DFT results

Calculations on an O atom (bonded to 1 In and 2 Ga; 3.18 Å from the defect) at an O vacancy (charge 0; the missing O was bonded to 2 In and 1 Ga; nearest metals In at 1.4 Å, In at 2.3 Å, Ga at 2.4 Å, In at 3.1 Å and Zn at 3.2 Å) in amorphous InGaZnO4 (cooled at 3 K/ps) with HSE06 on r2SCAN geometries (remark: such values missed their lab check; a learned potential made the glass) yield a ¹⁷O NMR quadrupolar coupling parameter C_Q of 5.00 MHz. With HSE06 on r2SCAN geometries, we obtain for an O atom (bonded to 1 In, 1 Ga and 2 Zn; 2.90 Å from the defect) at interstitial H (charge +1; as a hydroxyl; nearest metals Ga at 2.6 Å, In at 2.7 Å, In at 2.8 Å, In at 2.9 Å and Zn at 3.3 Å) in amorphous In-Ga-Zn-O (In:Ga:Zn = 5:1:6) (remark: such values missed their lab check; a learned potential made the glass) a ¹⁷O NMR quadrupolar coupling parameter C_Q of -2.84 MHz. Calculations on an O atom (bonded to 1 In, 1 Ga and 1 Zn; 2.93 Å from the defect) at an O vacancy with one H 2.3 Å away (charge -1; as H on metal; the missing O was bonded to 1 In and 2 Ga; the metals nearest to the vacant site are Ga at 1.7 Å, In at 1.7 Å, Ga at 2.2 Å, Zn at 3.2 Å and In at 3.2 Å) in amorphous In-Ga-Zn-O (In:Ga:Zn = 2:1:1) with HSE06 on r2SCAN geometries (remark: such values missed their lab check; a learned potential made the glass; it may ionize in a larger cell; metals trap two of the electrons, and in HSE06 such forms are almost never as stable as charge +1) yield a ¹⁷O NMR quadrupolar coupling parameter C_Q of 6.22 MHz. With r2SCAN, we obtain for an O atom (bonded to 3 In and 1 Zn; 3.46 Å from the defect) at an O vacancy (charge 0; the missing O was bonded to 4 In; nearest metals In at 1.8 Å, In at 2.0 Å, In at 2.4 Å, In at 2.7 Å and In at 3.9 Å) in amorphous In-Ga-Zn-O (In:Ga:Zn = 10:1:1) (remark: such values missed their lab check; a learned potential made the glass) a ¹⁷O NMR quadrupolar coupling parameter C_Q of 4.76 MHz and an asymmetry parameter η of the electric field gradient tensor of 0.12. With LAK on r2SCAN geometries, we obtain for an O atom (bonded to 1 In and 2 Ga at 1.86 to 2.25 Å) in amorphous In-Ga-Zn-O (In:Ga:Zn = 1:2:1) (sample 7, generated by quenching, no defect introduced) (remark: such values missed their lab check; a learned potential made the glass) a ¹⁷O NMR quadrupolar coupling parameter C_Q of 5.32 MHz. With HSE06 on r2SCAN geometries, we obtain for an O atom (bonded to 4 In; 3.77 Å from the defect) at an O vacancy with one H 2.4 Å away (charge -1; as H on metal; the missing O was bonded to 2 In, 1 Ga and 1 Zn; the metals nearest to the vacant site are In at 1.5 Å, In at 1.8 Å, Zn at 2.6 Å, Ga at 2.9 Å and Zn at 3.7 Å) in amorphous In-Ga-Zn-O (In:Ga:Zn = 5:1:3) (remark: such values missed their lab check; a learned potential made the glass; it may ionize in a larger cell; metals trap two of the electrons, and in HSE06 such forms are almost never as stable as charge +1; the sign means little, as η is near 1) a ¹⁷O NMR quadrupolar coupling parameter C_Q of -2.48 MHz. With r2SCAN, we obtain for an O atom (neighbours Ga at 1.87 Å (which has 5 O), In at 2.06 Å (5 O), In at 2.13 Å (6 O); 2.66 Å from the defect) at an O vacancy holding one H (charge -1; as H on metal; the missing O was bonded to 2 Ga and 1 Zn; nearest metals Zn at 1.6 Å, Ga at 1.7 Å, Ga at 1.9 Å, Ga at 3.2 Å and Ga at 3.2 Å) in amorphous In-Ga-Zn-O (In:Ga:Zn = 1:4:1) (remark: such values missed their lab check; a learned potential made the glass; metals trap two of the electrons, and in HSE06 such forms are almost never as stable as charge +1) a ¹⁷O NMR quadrupolar coupling parameter C_Q of 4.72 MHz and an asymmetry parameter η of the electric field gradient tensor of 0.50. With r2SCAN, we obtain for an O atom (bonded to 1 In and 3 Zn; to 4 Zn without the defect; 3.24 Å from the defect) at interstitial H (charge -1; as a hydroxyl; nearest metals Zn at 2.4 Å, Zn at 2.4 Å, In at 2.6 Å, In at 2.7 Å and Zn at 2.7 Å) in a-InZnO (In:Zn = 1:2) (remark: such values missed their lab check; a learned potential made the glass; it may ionize in a larger cell; metals trap two of the electrons, and in HSE06 such forms are almost never as stable as charge +1; includes a lasting rearrangement of the glass) a ¹⁷O NMR quadrupolar coupling parameter C_Q of -3.06 MHz and an asymmetry parameter η of the electric field gradient tensor of 0.71. With LAK on r2SCAN geometries, we obtain for an O atom (bonded to 2 In and 1 Ga; 2.17 Å from the defect) at an O vacancy holding two H (charge +2; as one H on metal and a hydroxyl; the missing O was bonded to 2 In and 1 Ga; nearest metals Ga at 1.8 Å, In at 2.1 Å, In at 2.5 Å, Ga at 2.9 Å and Zn at 3.1 Å) in amorphous In-Ga-Zn-O (In:Ga:Zn = 2:3:1) (remark: such values missed their lab check; a learned potential made the glass) a ¹⁷O NMR quadrupolar coupling parameter C_Q of 4.49 MHz. With LAK on r2SCAN geometries, we obtain for an O atom (bonded to 4 In; 3.17 Å from the defect) at an O vacancy with one H 2.6 Å away (charge -1; as H on metal; the missing O was bonded to 3 In; the metals nearest to the vacant site are In at 1.6 Å, In at 2.2 Å, In at 2.5 Å, In at 2.8 Å and Ga at 3.0 Å) in a-InGaO (In:Ga = 3:1) (remark: such values missed their lab check; a learned potential made the glass; it may ionize in a larger cell; metals trap two of the electrons, and in HSE06 such forms are almost never as stable as charge +1) a ¹⁷O NMR quadrupolar coupling parameter C_Q of 3.41 MHz. With HSE06 on r2SCAN geometries, we obtain for an O atom (bonded to 4 In; 2.87 Å from the defect) at an O vacancy with one H 3.4 Å away (charge -1; as H on metal; the missing O was bonded to 3 In and 1 Zn; the metals nearest to the vacant site are In at 1.7 Å, In at 2.0 Å, In at 2.4 Å, In at 2.5 Å and Zn at 3.7 Å) in a-InZnO (In:Zn = 5:1) (remark: such values missed their lab check; a learned potential made the glass; the structure isn't a minimum in HSE06; it may ionize in a larger cell; metals trap two of the electrons, and in HSE06 such forms are almost never as stable as charge +1) a ¹⁷O NMR quadrupolar coupling parameter C_Q of -3.54 MHz. With LAK on r2SCAN geometries, we obtain for an O atom (bonded to 3 Ga; 3.62 Å from the defect) at interstitial H (charge -1; as H on metal; nearest metals Ga at 1.6 Å, Ga at 2.3 Å, Ga at 2.4 Å, Ga at 2.9 Å and In at 3.2 Å) in a-InGaO (In:Ga = 1:5) (remark: such values missed their lab check; a learned potential made the glass; usually not the lowest form at this charge) a ¹⁷O NMR quadrupolar coupling parameter C_Q of 4.61 MHz. With r2SCAN with semicore states, we obtain for an O atom (bonded to 1 Ga and 2 Zn at 1.82 to 1.94 Å) in a-GaZnO (Ga:Zn = 5:1) (sample 7, generated by quenching, no defect introduced) (remark: such values missed their lab check; a learned potential made the glass) a ¹⁷O NMR quadrupolar coupling parameter C_Q of 4.75 MHz. With LAK on r2SCAN geometries, we obtain for an O atom (bonded to 1 In and 2 Ga; 3.02 Å from the defect) at an O vacancy with one H 3.2 Å away (charge -1; as H on metal; the missing O was bonded to 1 In and 2 Ga; the metals nearest to the vacant site are In at 1.7 Å, Ga at 1.7 Å, Ga at 2.2 Å, Ga at 2.6 Å and Ga at 3.5 Å) in a-InGaO (In:Ga = 1:1) (remark: such values missed their lab check; a learned potential made the glass; metals trap two of the electrons, and in HSE06 such forms are almost never as stable as charge +1; includes a lasting rearrangement of the glass) a ¹⁷O NMR quadrupolar coupling parameter C_Q of 4.80 MHz. With r2SCAN, we obtain for an O atom (bonded to 1 In and 2 Ga; 2.93 Å from the defect) at an O vacancy (charge 0; the missing O was bonded to 2 Ga and 1 Zn; nearest metals Ga at 1.5 Å, Ga at 1.5 Å, Zn at 2.0 Å, Ga at 2.9 Å and Zn at 3.5 Å) in amorphous In-Ga-Zn-O (In:Ga:Zn = 1:3:2) (remark: such values missed their lab check; a learned potential made the glass) a ¹⁷O NMR quadrupolar coupling parameter C_Q of 4.54 MHz and an asymmetry parameter η of the electric field gradient tensor of 0.23. Calculations on an O atom (bonded to 3 In and 1 Ga; 3.65 Å from the defect) at an O vacancy (charge 0; the missing O was bonded to 2 In and 2 Zn; nearest metals Zn at 1.5 Å, In at 1.9 Å, In at 2.3 Å, Zn at 2.3 Å and Zn at 3.5 Å) in amorphous In-Ga-Zn-O (In:Ga:Zn = 3:1:1) with LAK on r2SCAN geometries (remark: such values missed their lab check; a learned potential made the glass; it may ionize in a larger cell) yield a ¹⁷O NMR quadrupolar coupling parameter C_Q of -3.54 MHz. With LAK on r2SCAN geometries, we obtain for an O atom (bonded to 2 In, 1 Ga and 1 Zn at 1.91 to 2.30 Å) in amorphous In-Ga-Zn oxide (In:Ga:Zn = 2:1:2) (defect-free, quenched sample 7) (remark: such values missed their lab check; a learned potential made the glass) a ¹⁷O NMR quadrupolar coupling parameter C_Q of 2.57 MHz. With LAK on r2SCAN geometries, we obtain for an O atom (bonded to 1 Ga and 2 Zn; to 2 Ga and 2 Zn without the defect; 3.40 Å from the defect) at an O vacancy (charge 0; the missing O was bonded to 2 Ga and 1 Zn; nearest metals Zn at 1.5 Å, Ga at 1.9 Å, Ga at 2.4 Å, Zn at 3.2 Å and Zn at 3.4 Å) in amorphous Ga-Zn oxide (Ga:Zn = 1:2) (remark: such values missed their lab check; a learned potential made the glass) a ¹⁷O NMR quadrupolar coupling parameter C_Q of 3.24 MHz. With HSE06 on r2SCAN geometries, we obtain for an O atom (bonded to 3 Ga; 3.98 Å from the defect) at an O vacancy holding two H (charge +2; as one H on metal and a hydroxyl; the missing O was bonded to 4 Zn; nearest metals Zn at 1.8 Å, Zn at 2.1 Å, Zn at 2.7 Å, Zn at 2.9 Å and Ga at 3.5 Å) in amorphous In-Ga-Zn-O (In:Ga:Zn = 1:3:6) (remark: such values missed their lab check; a learned potential made the glass) a ¹⁷O NMR quadrupolar coupling parameter C_Q of 5.63 MHz. Calculations on an O atom (neighbours Ga at 1.85 Å (which has 4 O), Ga at 1.87 Å (5 O), Zn at 1.98 Å (4 O); 3.85 Å from the defect) at interstitial H (charge -1; as H on metal; nearest metals Ga at 1.6 Å, Ga at 2.0 Å, Ga at 2.5 Å, Ga at 3.1 Å and Zn at 3.4 Å) in a-GaZnO (Ga:Zn = 2:1) with HSE06 on r2SCAN geometries (remark: such values missed their lab check; a learned potential made the glass; usually not the lowest form at this charge) yield a ¹⁷O NMR quadrupolar coupling parameter C_Q of 2.84 MHz and an asymmetry parameter η of the electric field gradient tensor of 0.81. With HSE06 on r2SCAN geometries, we obtain for an O atom (bonded to 3 In; 3.00 Å from the defect) at an O vacancy (charge +2; the missing O was bonded to 2 In and 1 Zn; nearest metals Zn at 2.1 Å, In at 2.4 Å, In at 2.8 Å, Zn at 3.1 Å and Zn at 3.1 Å) in amorphous In-Ga-Zn oxide (In:Ga:Zn = 2:1:3) (remark: such values missed their lab check; a learned potential made the glass; includes a lasting rearrangement of the glass) a ¹⁷O NMR quadrupolar coupling parameter C_Q of 4.58 MHz. Calculations on an O atom (bonded to 2 In and 1 Ga at 1.80 to 2.22 Å) in a-InGaO (In:Ga = 1:2) (sample 3, generated by quenching, no defect introduced) with r2SCAN with semicore states (remark: such values missed their lab check; a learned potential made the glass; the sign means little, as η is near 1) yield a ¹⁷O NMR quadrupolar coupling parameter C_Q of 3.91 MHz. Calculations on an O atom (bonded to 4 In; 2.86 Å from the defect) at an O vacancy holding one H (charge +1; as H on metal; the missing O was bonded to 4 In; nearest metals In at 2.2 Å, In at 2.2 Å, In at 2.4 Å, In at 2.6 Å and In at 3.6 Å) in a-InGaO (In:Ga = 2:1) with r2SCAN (remark: such values missed their lab check; a learned potential made the glass) yield a ¹⁷O NMR quadrupolar coupling parameter C_Q of 2.96 MHz and an asymmetry parameter η of the electric field gradient tensor of 0.78. With r2SCAN, we obtain for an O atom (bonded to 3 In; 3.10 Å from the defect) at an O vacancy with one H 2.8 Å away (charge -1; as H on metal; the missing O was bonded to 4 In; the metals nearest to the vacant site are In at 1.7 Å, In at 2.0 Å, In at 2.2 Å, In at 2.4 Å and Ga at 3.4 Å) in amorphous In-Ga-Zn oxide (In:Ga:Zn = 3:2:1) (remark: such values missed their lab check; a learned potential made the glass; it may ionize in a larger cell; metals trap two of the electrons, and in HSE06 such forms are almost never as stable as charge +1; the sign means little, as η is near 1) a ¹⁷O NMR quadrupolar coupling parameter C_Q of 5.25 MHz and an asymmetry parameter η of the electric field gradient tensor of 0.98.